Crystal	Space group	System	Functional	Remark	Result
BeHg₃S₄	I4̄2m, tetragonal	-	PET-OMat-S (machine-learned potential)	-	elastic modulus C44 33.19 GPa; polycrystalline Poisson's ratio ν (Hill average) 0.318; aggregate compressional wave velocity V_P 3.683 km/s; v_t (polycrystal) 1.902 km/s; Debye temperature (elastic) 222.8 K
ZrMnPt2	I4/mmm	(100) surface, 10.0 Å film	PBEsol	-	E_surf 2.2 J m-2
LaPt₂Au₂	Immm, orthorhombic	-	HSE06	doubtful: the cell and its end members may not have kept one structure	mixing energy relative to LaAu₄ and LaPt₄ in the I4/mmm structure -56.07 meV/atom
KTlCdSnTe₄(010)	I222, orthorhombic	16.8-Å-thick slab	HSE06	-	E_surf 0.1 J m-2
Ni6AgBi	P4/mmm	-	LDA	-	cell volume per atom 12 Å³ per atom
Li₂CdTl(110)	F4̄3m, cubic	4.8-Å-thick slab	LDA	-	electronic density of states near the Fermi level (within about 0.2 eV) 0.375 states/eV per atom
galena (PbS)	-	Pb-site Mg (Mg_Pb), x_Mg = 6.25%	HSE06	-	lattice constant a 5.930 Å; average distance from the impurity site to the 6 nearest atoms 2.769 Å; lattice volume change on a per-atom basis -1.941 %
ZrRh₅Al₄(101)	P4/mmm, tetragonal	8.7-Å-thick slab	r2SCAN+SOC	-	E_surf 2.5 J m-2
W₅CrN₆	P3m1, trigonal	neutral W-on-Cr antisite defect (W_Cr), 48-atom host supercell	PBEsol+DMFT	-	long-time d-shell moment in the paramagnet (maximum over sites) 1.771 μ_B; maximum equal-time d-shell moment 2.434 μ_B
MgCuP	P4/nmm, tetragonal	-	WC	-	bulk modulus B 99 GPa
Sr₂Ca(110)	I4/mmm, tetragonal	11.6-Å-thick slab	HSE06	-	WF 2.6 eV
Ca₂PdH₄	I4/mmm, tetragonal	Pd-site Rh (Rh_Pd), 1 of 5 replaced	r2SCAN	-	net spin magnetization integrated over the cell 1.001 μ_B; largest atomic spin magnetic moment 0.510 μ_B
NiAs-type BaO(101̄0)	-	16.2-Å-thick slab	HSE06	-	average nearest-neighbor distance 2.678 Å; height difference between the highest and lowest nuclei in the film 14.87 Å; min. internuclear distance 2.594 Å
Y₂Hf₂N₃(001)	C2/m, monoclinic	5.5-Å-thick slab	EV93	-	calculated band gap 0.0 eV
VTa₃NbC₅	R3m, rhombohedral	-	r2SCAN	-	lattice constant a 3.127 Å; c-axis lattice parameter 38.01 Å
SrLaAgSTe2	Cmcm	-	PBEsol	-	v_t (polycrystal) 2.087 km/s; Debye temperature (elastic) 226.9 K